{"formula": "TlV3O8", "sg": "P21/m, #11", "xc": "DFT-r2SCAN", "theoretical energy band gap [eV]": 2.0}